At the DFT (PBEsol) level, a single adatom of Pt at a step of type A (square microfacet) on Ti(0001) (remark: the same calculation in r2SCAN+rVV10 missed its lab check on barriers; the program warned about an electronic state) shows a barrier for descending the step by a hop, from its upper edge of 1.453 eV, a Ehrlich-Schwoebel barrier by a hop (descent saddle less terrace saddle) of 1.257 eV and a Ehrlich-Schwoebel barrier by exchange (descent saddle less terrace saddle) of 0.244 eV.